First-principles data

Compound, System, Theory, r(B–O_leaving) [Å]
intermediate in the aqueous cleavage of the B-O bond of B(OH)2-OSi(OH)3 (a cluster model of borosilicate glass) by water, "1 further explicit water, in pure water, associative path; at this point: adduct", B3LYP-D4/C-PCM, 1.446